Calculated properties

Calculations on AlHfZr6 in P-6m2 with r²SCAN (remark: without LO-TO splitting) yield a highest zone-center phonon frequency of 239 cm-1.

Calculations on PdPt2As2 in R-3m (on the lattice of PdPt2Sb2) with LDA yield a density of states within about 0.2 eV of the Fermi level of 0.455 states/eV per atom.